Simulation summary

PBEsol gives monoclinic (P21/c) Hf0.5Zr0.5O2 with Y on 3.12% of the cation sites, Gd on 3.12% of the cation sites and compensating vacancies on 1.56% of the O sites (stress-free, one quasi-random Hf15Zr15YGdO63 cell) (remark: not checked against measurements) a mean optical permittivity of 5.03. r²SCAN+rVV10 gives monoclinic (P21/c) ZrO2 with La on 6.25% of the cation sites and Ta on 6.25% of the cation sites (stress-free, one quasi-random Zr28La2Ta2O64 cell) (remark: not checked against measurements) a mean optical permittivity of 4.93. HSE06 gives monoclinic P21/c HfO2 with 3.12% cation-site Mg doping and 1.56% of O sites vacant for charge compensation (zero pressure, one Hf31MgO63 SQS) (remark: not checked against measurements) a mean optical permittivity of 4.20. PBEsol gives Y,Si-codoped t-ZrO2 (P42/nmc) with 6.25% Y and 3.12% Si on the cation sublattice and 1.56% of O sites vacant for charge compensation (zero pressure, one Zr29Y2SiO63 SQS) (remark: not checked against measurements) a mean optical permittivity of 5.39. HSE06 gives HfO2:La,Al (P21/c monoclinic), La on 6.25% and Al on 6.25% of cation sites, compensating vacancies on 3.12% of O sites (zero pressure, one Hf28La2Al2O62 SQS) (remark: not checked against measurements) a mean optical permittivity of 4.16. r2SCAN gives tetragonal P42/nmc HfO2 with Ce substituting 6.25% of the cations (coherent with the (001) plane of the polar phase at -2% biaxial strain, in its own most stable orientation, one SQS supercell (Hf30Ce2O64)) (remark: not checked against measurements) a mean optical permittivity of 4.89. HSE06 predicts that tetragonal (P42/nmc) HfO2 with Ba on 3.12% of the cation sites and compensating vacancies on 1.56% of the O sites (stress-free, one quasi-random Hf31BaO63 cell) (remark: not checked against measurements; the tetragonal cell is distorted, and is tetragonal only on average) has a mean optical permittivity of 4.43. LDA predicts that O-deficient t-ZrO2 (P42/nmc) with 3.12% of O sites vacant and uncompensated (Zr32O62 cell, energetically most favorable orientation of this phase when held to the polar phase's (001) plane at +2% equibiaxial strain) (remark: not checked against measurements; the cell is held, and may deform if free) has a mean optical permittivity of 6.07. r²SCAN+rVV10 predicts that t-Hf0.5Zr0.5O2:Er (P42/nmc) with 6.25% Er on the cation sublattice and 1.56% charge-compensating V_O on the O sublattice (coherent with the (111) plane of the polar phase at 0% biaxial strain, in its own most stable orientation, one SQS supercell (Hf15Zr15Er2O63)) (remark: not checked against measurements) has a mean optical permittivity of 4.88. PBEsol gives polar orthorhombic HfO2 (space group 29) with cation-site Sc at 6.25% and compensating O vacancies on 1.56% of the O sublattice (zero pressure, one Hf30Sc2O63 SQS) (remark: not checked against measurements) a mean optical permittivity of 5.10. r2SCAN predicts that t-ZrO2:Sr (P42/nmc) with 3.12% Sr on the cation sublattice and 1.56% charge-compensating V_O on the O sublattice (coherent with the (111) plane of the polar phase at -1% biaxial strain, in its own most stable orientation, one SQS supercell (Zr31SrO63)) (remark: not checked against measurements; the tetragonal cell is distorted, and is tetragonal only on average) has a mean optical permittivity of 4.98. r²SCAN+rVV10 predicts that tetragonal (P42/nmc) Hf0.5Zr0.5O2 with Al on 12.5% of the cation sites and W on 6.25% of the cation sites (stress-free, one quasi-random Hf13Zr13Al4W2O64 cell) (remark: not checked against measurements; the tetragonal cell is distorted, and is tetragonal only on average) has a mean optical permittivity of 4.79. r²SCAN+rVV10 predicts that ZrO2:Si in the polar orthorhombic phase at 12.5% cation substitution, the dopants filling adjacent (100) cation planes in turn (no external stress, supercell composition Zr28Si4O64) (remark: not checked against measurements) has a mean optical permittivity of 4.90. PBEsol predicts that tetragonal (P42/nmc) Hf0.5Zr0.5O2 with Y on 12.5% of the cation sites and Ta on 12.5% of the cation sites (stress-free, one quasi-random Hf12Zr12Y4Ta4O64 cell) (remark: not checked against measurements) has a mean optical permittivity of 5.32. HSE06 gives germanium-doped Hf0.5Zr0.5O2 in the polar Pca2_1 phase, Ge on 6.25% of cation sites (zero pressure, one Hf15Zr15Ge2O64 SQS) (remark: not checked against measurements) a mean optical permittivity of 4.50. r²SCAN+rVV10 predicts that charge-compensated Al/Y co-doped polar orthorhombic HfO2 (Pca2_1) with Al on 6.25% and Y on 6.25% of cation sites and vacancies on 3.12% of O sites (zero pressure, one Hf28Al2Y2O62 SQS) (remark: not checked against measurements; the polar phase is strongly distorted) has a mean optical permittivity of 4.57. r²SCAN+rVV10 predicts that ZrO2 (polar orthorhombic, No. 29) doped with Nb on 6.25% of cation sites and N on 3.12% of anion sites (zero pressure, one Zr30Nb2O62N2 SQS) (remark: not checked against measurements) has a mean optical permittivity of 5.26. PBEsol gives tetragonal P42/nmc Hf0.5Zr0.5O2 with Ge substituting 25% of the cations (zero pressure, one Hf12Zr12Ge8O64 SQS) (remark: not checked against measurements; the tetragonal cell is distorted, and is tetragonal only on average; the cell is held, and may deform if free) a mean optical permittivity of 5.14. r²SCAN+rVV10 predicts that tetragonal P42/nmc ZrO2 with Te substituting 12.5% of the cations (zero pressure, one Zr28Te4O64 SQS) (remark: not checked against measurements; the tetragonal cell is distorted, and is tetragonal only on average; the cell is held, and may deform if free) has a mean optical permittivity of 5.28. r2SCAN gives ZrO2:La,Ti (P21/c monoclinic), La on 12.5% and Ti on 6.25% of cation sites, compensating vacancies on 3.12% of O sites (zero pressure, one Zr26La4Ti2O62 SQS) (remark: not checked against measurements) a mean optical permittivity of 4.85. r2SCAN predicts that tetragonal (P42/nmc) Hf0.5Zr0.5O2 with Ga on 6.25% of the cation sites and compensating vacancies on 1.56% of the O sites (stress-free, one quasi-random Hf15Zr15Ga2O63 cell) (remark: not checked against measurements; the tetragonal cell is distorted, and is tetragonal only on average) has a mean optical permittivity of 4.82. r2SCAN predicts that tetragonal (P42/nmc) Hf0.5Zr0.5O2 co-doped with 12.5 at.% Al and 12.5 at.% Ta (cation basis) (zero pressure, one Hf12Zr12Al4Ta4O64 SQS) (remark: not checked against measurements; the tetragonal cell is distorted, and is tetragonal only on average) has a mean optical permittivity of 4.71. PBEsol gives polar orthorhombic (Pca21) ZrO2 with Al on 6.25% of the cation sites, Si on 3.12% of the cation sites and compensating vacancies on 1.56% of the O sites (stress-free, one quasi-random Zr29Al2SiO63 cell) (remark: not checked against measurements; the polar phase is strongly distorted) a mean optical permittivity of 5.33. HSE06 gives t-Hf0.5Zr0.5O2:Mg (P42/nmc) with 9.38% Mg on the cation sublattice and 4.69% charge-compensating V_O on the O sublattice (zero pressure, one Zr15Hf14Mg3O61 SQS) (remark: not checked against measurements) a mean optical permittivity of 4.41. LDA predicts that polar orthorhombic (Pca21) ZrO2 with N on 3.12% of the anion sites and H on 3.12% of the anion sites (stress-free, Zr32O60N2H2 cell) (remark: not checked against measurements) has a mean optical permittivity of 5.66. LDA gives vacancy-compensated HfO2:Sr (space group P42/nmc, 6.25 at.% Sr on a cation basis, 3.12% of O sites empty, dopants successively filling neighboring cation planes ⊥ b of the polar phase) (no external stress, supercell composition Hf30Sr2O62) (remark: not checked against measurements; the tetragonal cell is distorted, and is tetragonal only on average) a mean optical permittivity of 5.08. r²SCAN+rVV10 gives vacancy-compensated N-doped tetragonal ZrO2 (P42/nmc), with N on 3.12% of anion sites and vacancies on 1.56% of O sites (no external stress, supercell composition Zr32O61N2) (remark: not checked against measurements) a mean optical permittivity of 5.22. r2SCAN gives monoclinic P21/c HfO2 with 9.38% cation-site Mg doping and 4.69% of O sites vacant for charge compensation (zero pressure, one Hf29Mg3O61 SQS) (remark: not checked against measurements) a mean optical permittivity of 4.35. PBEsol predicts that tetragonal (P42/nmc) Hf0.5Zr0.5O2 with La on 6.25% of the cation sites, compensating vacancies on 1.56% of the O sites and uncompensated vacancies on 1.56% of the O sites (stress-free, one quasi-random Hf15Zr15La2O62 cell) (remark: not checked against measurements; the tetragonal cell is distorted, and is tetragonal only on average; the cell is held, and may deform if free; the atoms moved further after the cell was relaxed, which leaves some stress) has a mean optical permittivity of 5.55. PBEsol gives HfO2 (polar orthorhombic, No. 29) doped with Sc on 12.5% of cation sites and F on 6.25% of anion sites (zero pressure, one Hf28Sc4O60F4 SQS) (remark: not checked against measurements) a mean optical permittivity of 4.97. r²SCAN+rVV10 predicts that monoclinic P21/c ZrO2 with 9.38% cation-site Ca doping and 4.69% of O sites vacant for charge compensation (zero pressure, one Zr29Ca3O61 SQS) (remark: not checked against measurements) has a mean optical permittivity of 4.66. r²SCAN+rVV10 predicts that (Gd, Nb) co-doped monoclinic HfO2 (P21/c) with 6.25% Gd and 6.25% Nb on the cation sites (zero pressure, one Hf28Gd2Nb2O64 SQS) (remark: not checked against measurements) has a mean optical permittivity of 4.69.